Crystal, System, Method, Remark, Quadrupole coupling C_Q of ¹⁷O [MHz]
low-density a-InGaZnO4 model with ρ = 5.53 g·cm⁻³, "O atom (bonded to 2 In and 1 Ga; 3.61 Å from the defect) at interstitial H (charge -1; as a hydroxyl; nearest metals Ga at 2.2 Å, Zn at 2.4 Å, In at 2.7 Å, Ga at 2.8 Å and Zn at 2.9 Å)", LAK on r²SCAN geometries, "such values missed their lab check; a learned potential made the glass; metals trap two of the electrons, and in HSE06 such forms are almost never as stable as charge +1; includes a lasting rearrangement of the glass", 5.45